DFT results

HISS gives neutral V_Sc in Sc2NiIn8 (P4/mmm) (33-atom supercell) a D(E) averaged from about 0.4 eV below to about 0.4 eV above E_F of 0.318 states/eV per atom. r²SCAN+SOC predicts that Ag_Pd (15-fold site) in V3Pd4 (Cmmm) (substitution level 1/16) has a D(E) averaged from about 0.4 eV below to about 0.4 eV above E_F of 0.843 states/eV per atom. LDA predicts that neutral V_Cs in Cs2KCdF6 (C2/m) (30-atom supercell) has a D(E) averaged from about 0.4 eV below to about 0.4 eV above E_F of 0.682 states/eV per atom. r²SCAN gives Bi-I (remark: doubtful) a D(E) averaged from about 0.4 eV below to about 0.4 eV above E_F of 0.151 states/eV per atom. TM predicts that Pb substituting for Sn (site 2 of 3) in La4GaSn3 (Pmm2) (1 in 12) has a D(E) averaged from about 0.4 eV below to about 0.4 eV above E_F of 0.831 states/eV per atom. TM predicts that Au (Im-3m) (remark: doubtful) has a D(E) averaged from about 0.4 eV below to about 0.4 eV above E_F of 0.302 states/eV per atom. N12 predicts that MnCr2Co6Ge3 (C2/m) has a D(E) averaged from about 0.4 eV below to about 0.4 eV above E_F of 0.661 states/eV per atom, a spin polarisation near the Fermi level of 58.92 % and a maximum spin magnetic moment on a single atom of 2.960 μB. HSE06 gives Sn substituting for In in Zr3InC (Cmcm) (1 in 6) a D(E) averaged from about 0.4 eV below to about 0.4 eV above E_F of 0.461 states/eV per atom. r²SCAN predicts that Rh2Pt (I4/mmm) has a D(E) averaged from about 0.4 eV below to about 0.4 eV above E_F of 1.478 states/eV per atom. HSE06 predicts that YScSe2 (R3m) has a D(E) averaged from about 0.4 eV below to about 0.4 eV above E_F of 0.309 states/eV per atom. optPBE-vdW predicts that Fe_Mn in MnNi7 (Fm-3m) (substitution level 1/4) has a D(E) averaged from about 0.4 eV below to about 0.4 eV above E_F of 1.239 states/eV per atom, a spin polarisation near the Fermi level of -47.05 %, a total magnetic moment per cell of 30.14 μB and a maximum spin magnetic moment on a single atom of 3.247 μB. r²SCAN+SOC gives Ba substituting for La (next to 2 Si and 4 Te) in La5SiTe4 (I4/m) (1 in 20) a D(E) averaged from about 0.4 eV below to about 0.4 eV above E_F of 0.525 states/eV per atom.